Simulation summary

monoclinic Cu₂GdO₄ in C2/c, O vacancy diffusion, ion charge: -2, path: the easiest that leads in all three directions by r2SCAN on a learned potential's paths => 3D migration barrier 0.87 eV